Computed values

compound & symmetry & system & theory & remark & γ$_{surf}$ [J/m2] \\
\hline
CaLa$_{7}$Ta$_{8}$O$_{8}$N$_{16}$(110) surface & P1, triclinic & - & DFT (r2SCAN) & - & 1.57 \\
RaNbO$_{2}$N(112) surface & P4/mmm, tetragonal & - & r²SCAN+rVV10 & perhaps lowered by a distortion & 1.06 \\
VMoO2 & Pc & (11-1) surface & r²SCAN+U+rVV10 & - & 1.27 \\
GdNi$_{4}$B(11$\bar{2}$2) surface & P6/mmm, hexagonal & - & DFT (r2SCAN) & - & 2.05 \\
ScMgNi(010) surface & Cmcm, orthorhombic & non-spin-polarized & DFT (r2SCAN) & - & 0.84 \\
Ni$_{7}$GaSi$_{16}$(110) surface & Fm$\bar{3}$m, cubic & non-spin-polarized & DFT (r2SCAN) & - & 1.02 \\
CaCo3Si2 & Imma & (130) surface & DFT (r2SCAN) & - & 1.90 \\
Zr$_{6}$FeBi$_{2}$(21$\bar{3}$0) surface & P$\bar{6}$2m, hexagonal & non-spin-polarized & DFT (LDA) & - & 1.50 \\
TiTaN & P3m1 & (0001) surface & DFT (r2SCAN) & - & 3.03 \\
zirconium(IV) fluoride(105) surface & I4/mmm, tetragonal & - & r²SCAN+rVV10 & - & 0.32 \\
Sm3Si6N11 & P4bm & (110) surface & DFT (r2SCAN) & - & 2.41 \\
Sc$_{15}$IrMo$_{8}$O$_{48}$(100) surface & Fmm2, orthorhombic & - & DFT (r2SCAN) & - & 0.95 \\
gadolinium orthoferrite (GdFeO₃) & - & (100) surface & DFT (r2SCAN) & - & 1.23 \\
Y3N2 & C2/m & (010) surface & r²SCAN+rVV10 & - & 1.61 \\
TmNb$_{2}$Al$_{4}$(001) surface & I4/mmm, tetragonal & - & r²SCAN+rVV10 & - & 2.18 \\
BaCdSb2 & Pnma & (301) surface & r²SCAN+rVV10 & - & 0.59 \\
NaGa$_{2}$PSe$_{2}$(001) surface & I$\bar{4}$m2, tetragonal & - & r²SCAN+rVV10 & may be polar & 1.03 \\
NaPbBi$_{2}$(111) surface & Cmm2, orthorhombic & - & DFT (r2SCAN) & - & 0.30 \\
Ba$_{3}$TiO$_{5}$(101) surface & I4/mcm, tetragonal & - & DFT (r2SCAN) & may be polar & 0.93 \\
Sc$_{6}$Ru$_{7}$Al$_{16}$(311) surface & Fm$\bar{3}$m, cubic & - & DFT (PBEsol) & - & 1.95 \\
TaPd$_{6}$Ag(113) surface & P4/mmm, tetragonal & - & DFT (r2SCAN) & - & 1.64 \\
Be8Sn7GeAs12P4 & P1 & (021) surface & DFT (r2SCAN) & may be polar & 0.94 \\
inverse trirutile Mn$_{2}$TeO$_{6}$(210) surface & P4$_{2}$/mnm, tetragonal & - & r²SCAN+U & - & 0.95 \\
chalcopyrite cadmium germanium diphosphide(211) surface & - & - & r²SCAN+rVV10 & - & 0.95 \\
Ag$_{3}$HfTe$_{4}$(310) surface & P$\bar{4}$3m, cubic & - & DFT (r2SCAN) & - & 0.35 \\
Nb$_{6}$GaSn(210) surface & Pm$\bar{3}$, cubic & - & DFT (r2SCAN) & - & 2.00 \\
CoGa$_{2}$(211) surface & P4/mmm, tetragonal & - & DFT (r2SCAN) & - & 1.45 \\
BaLaGaO4 & P212121 & (100) surface & DFT (r2SCAN) & - & 1.09 \\
Ag$_{2}$MgSiSe$_{4}$(001) surface & I$\bar{4}$2m, tetragonal & - & r²SCAN+rVV10 & may be polar & 1.14 \\
τ-boride Ni$_{20}$AlB$_{14}$(100) surface & - & non-spin-polarized & DFT (r2SCAN) & - & 1.90 \\
Sn$_{5}$Te$_{6}$(10$\bar{1}$) surface & C2/m, monoclinic & - & r²SCAN+rVV10 & - & 0.31 \\
Sb$_{3}$S$_{2}$(10$\bar{1}$4) surface & R$\bar{3}$m, rhombohedral & - & r²SCAN+rVV10 & - & 0.24 \\